Calculated properties

crystal, space group, system, theory, remark, result
LiF (lithium fluoride), "Fm-3m, #225", "in shear on (001) along [110], other stresses relaxed", r2SCAN, this method missed its lab check, ideal shear strength (first peak of the true stress) 10.6 GPa; ratio of the ideal strength to the shear modulus 0.152
ZnO (zinc monoxide), "P63mc, #186", "wurtzite structure, under a constant hydrostatic tension of 2 GPa, in shear on (0001) along [1-100], other stresses relaxed, stress and strain counted from the hydrostatic state", RPBE, not checked against measurements, ideal shear strength (first peak of the true stress) 8.62 GPa; engineering shear strain at the peak stress 35 %
Ni3Sn4, C2/m, "Ni3Sn4-type structure, axes b < c < a, β = 105°, in shear on (100) along [010], other stresses relaxed", PBEsol, the same calculation in r2SCAN missed its lab check, ideal shear strength (first peak of the true stress) 9.51 GPa
Cu6 Sn5, "C2/c, #15", "η′-phase structure, axes b < c < a, β = 98°, in shear on (110) along [-110], other stresses relaxed", r2SCAN, this method missed its lab check; earlier instabilities weren't tested, ideal shear strength (first peak of the true stress) 6.27 GPa
BN (boron nitride), "P63/mmc, #194", "layered hexagonal structure, in shear on (10-10) along [-12-10], other stresses relaxed", r2SCAN+rVV10, this method missed its lab check; in r2SCAN+rVV10 an instability sets in before the peak, ideal shear strength (first peak of the true stress) 95.6 GPa; ratio of the ideal strength to the shear modulus 0.263
ScN (scandium(III) nitride), "Fm-3m, #225", "in shear on (001) along [110], other stresses relaxed", RPBE, the same calculation in r2SCAN missed its lab check; in r2SCAN an instability sets in before the peak, ideal shear strength (first peak of the true stress) 26.1 GPa
CoAl (cobalt monoaluminide), "Pm-3m, #221", "in shear on (123) along [-1-11], other stresses relaxed", PBEsol, the same calculation in r2SCAN missed its lab check, ideal shear strength (first peak of the true stress) 12.6 GPa
ZrS2 (zirconium disulphide), "P-3m1, #164", "1T polytype, in shear on (0001) along [2-1-10], other stresses relaxed", optB88-vdW, "the same calculation in r2SCAN+rVV10 missed its lab check; the indices depend on the axes' setting, which may be turned 180° about c from the usual one", ideal shear strength (first peak of the true stress) 0.51 GPa